At the scalar-relativistic r²SCAN level, the He–Cs pair (neutral atoms, isolated) (lowest-energy state found, ratio of the interatomic potential to the unscreened nuclear repulsion) (remark: not checked against measurements) shows a φ(r = 0.8 Å) of 0.0358, a φ(r = 0.9 Å) of 0.0271, a φ(r = 1 Å) of 0.0210, a φ(r = 1.1 Å) of 0.0166, a φ(r = 1.2 Å) of 0.0132 and a φ(r = 1.3 Å) of 0.0106.
At the harmonic transition-state theory on r²SCAN+rVV10//rev-vdW-DF2 level, MoO₂Cl₂* → MoO₂Cl* + Cl* on Mo(110) precovered with 6.2 O/nm² (periodic surface cell of 1.12 square nanometres) (remark: the same calculation in rev-vdW-DF2 missed its lab check on clean surfaces' barriers; the layer rearranges into a higher form than its reference, and a lower one may exist; an adsorbed state may be short-lived; it may split as it lands; no saddle, and the path may rise further; may be too fast, as any rise to the separated fragments isn't counted) shows a decadic logarithm of the forward rate coefficient in s⁻¹ at 200 °C of 12.1, a decadic logarithm of the forward rate coefficient in s⁻¹ at 300 °C of 12.2 and a decadic logarithm of the forward rate coefficient in s⁻¹ at 400 °C of 12.2.
At the HSE06 on r²SCAN geometries level, a Ga atom (bonded to 4 O; 2.98 Å from the defect) at an O vacancy holding two H (charge 0; as two H on metals; the missing O was bonded to 2 In and 1 Ga; nearest metals In at 1.8 Å, Ga at 1.8 Å, In at 2.3 Å, Ga at 3.1 Å and Ga at 3.2 Å) in amorphous In-Ga-Zn oxide (In:Ga:Zn = 1:3:2) (remark: such values missed their lab check; a learned potential made the glass) shows a quadrupole interaction constant C_Q of the ⁷¹Ga nucleus of 14.7 MHz.
At the scalar-relativistic r²SCAN level, the Ca–Co pair (neutral atoms, isolated) (lowest-energy state found, ratio of the interatomic potential to the unscreened nuclear repulsion) (remark: not checked against measurements) shows a φ(r = 0.5 Å) of 0.0655, a φ(r = 0.6 Å) of 0.0412 and a φ(r = 0.7 Å) of 0.0258.
At the optB88-vdW//rev-vdW-DF2 level, the reaction Ti(CH3CH(CH3)O)4(g) + 1/2 [AlI3]2(g) + 7/2 H2(g) → TiAl(s) + 4 CH3CH(CH3)OH(g) + 3 HI(g) (remark: this method missed its lab check, putting depositions too far uphill) shows an electronic energy change of the reaction, ΔE of 7.32 eV, a Gibbs reaction energy at 200 °C, all gases at 1 bar each of 5.81 eV, a Gibbs reaction energy at 300 °C, all gases at 1 bar each of 5.46 eV and a Gibbs reaction energy at 400 °C, all gases at 1 bar each of 5.12 eV.
At the HSE06 level, a Si atom (bonded to 4 Si at 2.31 to 2.34 Å; 4.4 Å from the defect's centre; 7.7 Å into the Si from the interface) at interstitial H (charge -1; 9.0 Å into the Si from the interface) in a stack of SiO2 on Si(001) under 1.5% biaxial compression (remark: one small model of the interface) shows an IAO partial charge on Si in the ground state of -0.01 e.
At the TASK on r²SCAN geometries level, 3C-SiC (F-43m) containing 1.5×10²¹ cm⁻³ of substitutional Sb_C (3.12% of the C sublattice) (non-SOC calculation, ordered array of neutral impurities, host at its undoped r2SCAN lattice constants) (remark: the same calculation in HSE06 missed its lab check; the Fermi level is uncertain) shows a height of the Fermi level above the valence band top of 1.907 eV.
According to RPBE, helium diffusing interstitially in Ni (nickel) (No. 225) (FM order, highest TS for 3D diffusion, CN(He–Ni) = 4) has a q_Bader(He) of -0.12 e, a volume of the He atom's Bader basin of 3.5 Å³, a local magnetic moment on He of 0.01 μB and a total magnetic moment difference M_defect − M_perfect of -0.4 μB.
According to r2SCAN, Ga_Zr in monoclinic zirconia (charge -1, atom: O with 3 Zr at 2.07 to 2.13 Å, 2.7 Å from the defect) has a ground-state partial charge on oxygen from Bader analysis of -1.31 e and a defect-induced change in the Bader charge on oxygen of 0.05 e.
According to r2SCAN, an O atom (neighbours Ga at 1.87 Å (which has 3 O), Ga at 2.08 Å (6 O), In at 2.19 Å (5 O), In at 2.39 Å (6 O); 2.68 Å from the defect) at an O vacancy (charge +1; the missing O was bonded to 2 In and 1 Ga; nearest metals Ga at 1.8 Å, In at 2.2 Å, In at 2.6 Å, In at 3.2 Å and In at 3.4 Å) in amorphous indium-gallium oxide (2:1 In:Ga) (remark: a learned potential made the glass; it may ionize in a larger cell; this form is never the stable one in HSE06) has a s contribution to the local spin moment in the PAW sphere of 0.007 electrons and a l = 1 projected spin population in the atom's PAW augmentation sphere of 0.044 electrons.
At the rev-vdW-DF2 level, the reaction CCHC(C)CH(C)O* → CCHC(C)CHO* + C* on Ru(10-11) shows a d(C–C) at the saddle point for the bond being cleaved of 2.01 Å, an absolute value of the transition-state imaginary frequency, frozen slab of 407 1/cm, a net Bader charge on the adsorbate in the activated complex of -2.03 e and a ZPVE correction to the forward barrier height of -0.06 eV.
According to RPBE + transition-state theory with r²SCAN vibrations, TiSi₂ (titanium disilicide) (No. 63) (0.2 at.% Ti-rich) (remark: the same calculation in r2SCAN missed its lab check on diffusion in compounds; leaves out a mechanism that could be faster; a lower path may exist) has an Arrhenius activation energy of the c-axis mass-transport diffusion coefficient of Ti (not the tracer coefficient) at 300 °C of 4.56 eV, a log₁₀ of the c-axis Ti diffusivity for net mass transport (not the tracer diffusivity) in cm²/s at 100 °C of -58.6, a log₁₀ of the c-axis Ti diffusivity for net mass transport (not the tracer diffusivity) in cm²/s at 300 °C of -37.2 and a log₁₀ of the c-axis Ti diffusivity for net mass transport (not the tracer diffusivity) in cm²/s at 400 °C of -31.2.
According to DD-PBE0, H_i defect in amorphous In-Zn oxide, cation ratio In:Zn = 2:1 (averaged across samples, E_F at the CBM, relative to half the H₂ energy) (remark: a learned potential made the glass; not checked against measurements) has a min. E_f over sites (charge state +1) of -1.30 eV and a defect formation energy at the lowest-energy site (q = -1, only the hydride counted for q = -1) of 0.64 eV.
At the PBEsol ΔSCF on r²SCAN+rVV10 geometries level, a Mo atom (in ClMoO2; bonded to 2 O and Cl, and to 2 Ge of the surface) of the adsorbed product of the step MoO2Cl2 → MoO2Cl* + Cl* on adsorbate-free Ge(100) with buckled Ge-Ge dimers in a p(2×2) arrangement (at a coverage of 0.78/nm²) (remark: not checked against measurements; the product may have lower forms; less sure, as electrons probably drifted into a level that the hole pulls down; less sure for a transition metal in a compound) shows a Mo 3d5/2 core-electron binding energy shift (ΔCEBE) from Mo attached to 2 O and 2 Cl in an isolated MoO₂Cl₂ molecule of -4.56 eV.
At the r²SCAN + T-matrix and Boltzmann transport level, Zn on Si's site in diamond cubic Si (Fd-3m) (charge -2, no free-carrier scattering, 1e20 defects/cm³) (remark: this method missed its lab check on dopants that give free carriers) shows an average phonon-defect scattering rate at 1 THz due to the mass difference only of 0.050 ns⁻¹, an average phonon-defect scattering rate at 1.5 THz due to the mass difference only of 0.29 ns⁻¹, an average phonon-defect scattering rate at 2 THz due to the mass difference only of 1.2 ns⁻¹, an average phonon-defect scattering rate at 3 THz due to the mass difference only of 20 ns⁻¹, an average phonon-defect scattering rate at 4 THz due to the mass difference only of 67 ns⁻¹ and an average phonon-defect scattering rate at 6 THz due to the mass difference only of 33 ns⁻¹.
At the r2SCAN level, a V_O+2H complex in a-InGaZnO (In:Ga:Zn = 5:1:3) (remark: a learned potential made the glass; not checked against measurements; the RPA puts such levels lower in energy) shows a σ[ε(+2/0)], site-to-site of 0.28 eV and a σ[ε(+2/0)] over sites, any downhill hops included for each charge state of 0.20 eV.
At the r2SCAN level, the 10 non-hydroxyl O atoms (those within 4 Å of the defect) at interstitial H (charge -1; as a hydroxyl; nearest metals Zn at 2.5 Å, In at 2.6 Å, In at 2.8 Å, In at 2.9 Å and In at 2.9 Å) in amorphous indium-zinc oxide (5:1 In:Zn) (remark: not checked against measurements; a learned potential made the glass; it may ionize in a larger cell; metals trap two of the electrons, and in HSE06 such forms are almost never as stable as charge +1; includes a lasting rearrangement of the glass; without the cell's charged background, about 0.2 eV higher per unit of positive charge) shows an initial-state contribution to the mean oxygen 1s binding-energy shift from the same atoms in the absence of the defect of -0.13 eV.
At the HSE06 level, O vacancy in the vicinity of the a-In₃GaZn₂O₈/a-Al₂O₃ interface (0.4 Å into the amorphous Al2O3 from interface 2, total charge +1, reaction: H in the O vacancy → the vacancy + H on a nearby anion) (remark: one path at one site in one model; the products have a lower arrangement; not checked against measurements) shows a reverse energy barrier of 0.55 eV and a reaction energy of 1.10 eV.
According to CCSD(T)//ωB97X-D3(BJ), the gas-phase dissociative ionization e⁻ + nBuSH → CH3CH2CH2CH2S + H⁺ + 2 e⁻ (parent molecule: 1-butanethiol) (remark: not checked against measurements) has a thermochemical threshold E_th(0 K) of 17.27 eV.
According to scalar-relativistic Hartree-Fock, the O–Re pair (neutral atoms, isolated) (lowest potential curve found, separated-atom asymptote set to zero) (remark: not checked against measurements; lacks spin-orbit coupling, which matters here) has a pair interaction energy at an interatomic distance of 0.8 Å of 149.2 eV, a pair interaction energy at an interatomic distance of 0.9 Å of 84.84 eV, a pair interaction energy at an interatomic distance of 1 Å of 48.61 eV, a pair interaction energy at an interatomic distance of 1.1 Å of 27.10 eV, a pair interaction energy at an interatomic distance of 1.2 Å of 14.33 eV and a pair interaction energy at an interatomic distance of 1.3 Å of 6.914 eV.
According to r²SCAN + Landauer transport, the C54 TiSi2(001) / 4 atomic planes of bcc Mo(110) / C54 TiSi2(001) junction (bottom to top, 4:11:4 surface-cell matching, strain up to 2.6%, close-packed rows rotated by 13° then 13° from one crystal to the next, a < b < c) (remark: this method missed its lab check on sharp joins of pure metals; an idealized interface) has a resistance–area product (RA) of 2.63 fΩ m², a 1 − T̄ (T̄ = mean electron transmission probability) of 58.3 % and a Landauer conductance per unit cross-sectional area of 0.2218 ×10¹⁵ S/m².
According to RPBE//rev-vdW-DF2, the reaction SiH2I2* → SiHI2* + H* on Co/Si-terminated CoSi2(110) (remark: not checked against measurements) has a reaction energy for separately adsorbed reactants and products of -0.73 eV.
According to HSE06 ΔSCF on r²SCAN+rVV10 geometries, an O atom (in C4H9AlO; bonded to C and Al; accepting an H bond from O) of the adsorbed product of the step O-AlMe(OiPr)* + H → O-Al(OiPr)(CH2)* + H2 (earlier: AlMe2(OiPr) monomer binds at O-H and loses Me as CH4) on α-cristobalite SiO₂(101) surface with 4.9 single silanol groups per nm² (at a coverage of 0.61/nm²) (remark: not checked against measurements; the product may have lower forms) has an O 1s core-electron binding energy shift (ΔCEBE) from O bonded to both C and Al in an isolated (CH3)2AlOCH(CH3)2 molecule of 0.01 eV.
According to LAK on r²SCAN geometries, an O atom (bonded to 1 In, 1 Ga and 2 Zn; 3.06 Å from the defect) at an O vacancy (charge 0; the missing O was bonded to 1 Ga and 2 Zn; nearest metals Ga at 1.5 Å, Zn at 1.5 Å, Zn at 2.2 Å, Ga at 3.2 Å and Ga at 3.6 Å) in amorphous InGaZnO₄ (a-InGaZnO₄) (remark: such values missed their lab check; a learned potential made the glass) has an oxygen-17 quadrupolar coupling C_Q of -2.50 MHz.